First-principles data

Q: What does DD-RSH-CAM give for an Al interstitial defect in α-silicon nitride (remark: a lower state may be missing; an unsure finite-size correction; the carriers may be the host's own; a charge may not be stable; this method missed its lab check)?
A: The (-3/-5) CTL above the VBM is 6.61 eV and the (-3/-5) CTL below the CBM is 0.65 eV.

Task: estimate the HSE06 on r2SCAN geometries result for an extra Ir atom in amorphous Y2O3 (mean over cells' lowest sites) (remark: not checked against measurements; a learned potential made the glass).
Answer: (+3/+2) CTL above the VBM 1.85 eV, (+2/+1) CTL above the VBM 2.52 eV and (+1/-1) CTL above the VBM 3.66 eV

Task: estimate the HSE06 hybrid DFT result for a W interstitial defect in ordered In₀.₂₅Al₀.₇₅P [P-43m, #215] (alloy with an ordered atomic arrangement) (remark: a lower state may be missing; spin-orbit coupling matters here, and is left out; less sure for a partly filled d or f shell; a charge may not be stable; the host's gap may be too narrow; this method missed its lab check).
Answer: (+3/+2) CTL above the VBM 0.22 eV and (+3/+2) CTL below the CBM 2.18 eV

Q: What does r2SCAN with HSE06 band edges give for substitutional Mg on the C site in silicon carbodiimide nitride [Aea2, #41] (remark: an unsure finite-size correction; the host's gap may be too narrow)?
A: The (+3/+2) CTL above the VBM is 1.60 eV and the (+3/+2) CTL below the CBM is 4.17 eV.

Task: estimate the DD-r2SCAN result for substitutional S on the O site in ordered Hf₀.₅Zr₀.₅O₂ [Pc, #7] (O site, CN = 2 Hf + 2 Zr, ⟨d⟩ = 2.19 Å, M = 0 μB (q = +6) and 1 μB (q = +5)) (remark: it has rearranged away from the named sites; one charge is never the lowest (negative U); an unsure charge correction; a lower structure may be missing).
Answer: (+6/+5) CTL above the VBM 3.36 eV and (+6/+5) CTL below the CBM 2.97 eV

Task: estimate the HISS result for substitutional Mn on the Si site in sinoite (disilicon dinitride oxide) (total spin moment of 3 μB in the 0 charge state and 4 μB in the -1 charge state) (remark: this method missed its lab check).
Answer: (0/-1) CTL above the VBM 2.25 eV and (0/-1) CTL below the CBM 5.18 eV

Q: What does r2SCAN+rVV10 + spin-orbit coupling give for F on S's site beside a vacancy of S across the layer in free-standing monolayer 2H-WS₂ (remark: the same atoms are lower as another defect; such values missed their lab check)?
A: The (+1/0) CTL above the VBM is 0.54 eV, the (+1/0) CTL below the CBM is 1.17 eV, the charge-state transition energy E(+1/0) on the absolute vacuum scale is -5.19 eV, the (0/-1) CTL above the VBM is 1.62 eV, the (0/-1) CTL below the CBM is 0.09 eV and the charge-state transition energy E(0/-1) on the absolute vacuum scale is -4.10 eV.

Task: estimate the r2SCAN+rVV10 result for In substitutional at the S site of freestanding single-layer 1T-HfS₂ (remark: a shallow level, mostly set by the cell's size; depends on the cell's size; such values missed their lab check).
Answer: (+1/0) CTL above the VBM 1.42 eV, (+1/0) CTL below the CBM 0.21 eV and charge-state transition energy E(+1/0) on the absolute vacuum scale -5.29 eV

Task: estimate the G₀W₀@r2SCAN + r2SCAN+rVV10 relaxation energies result for Bi on Se's site in monoclinic As2Se3 [P21/c] (on the 4e site with 2 As neighbours at a mean 2.45 Å) (remark: spin-orbit coupling matters here, and is left out; not converged with the cell's size; not checked against measurements).
Answer: (+1/0) CTL above the VBM 0.68 eV and (0/-1) CTL above the VBM 1.18 eV

Q: What does DD-r2SCAN give for substitutional Mg on the Al site adjacent to a Cu interstitial defect in sapphire (alumina) (most stable geometry for each charge state) (remark: not checked against measurements)?
A: The (+1/0) CTL above the VBM is 4.63 eV, the pressure coefficient of the (+1/0) transition level relative to the valence band maximum is -1 meV/GPa and the linear pressure coefficient of E_CBM − ε(+1/0) is 51 meV/GPa.

Q: What does DD-RSH-CAM give for substitutional Cr on the Zr site in zircon (ZrSiO₄) (remark: a charge may not be stable; less sure for a partly filled d or f shell; this method missed its lab check)?
A: The (-1/-2) CTL above the VBM is 5.07 eV and the (-1/-2) CTL below the CBM is 2.92 eV.

Q: What does HSE06 hybrid DFT give for substitutional Rh on the Mg site in magnesium aluminate spinel (remark: less sure for a partly filled d or f shell; the host's gap may be too narrow)?
A: The (0/-1) CTL above the VBM is 5.33 eV, the (0/-1) CTL below the CBM is 1.85 eV, the (-1/-3) CTL above the VBM is 6.71 eV and the (-1/-3) CTL below the CBM is 0.48 eV.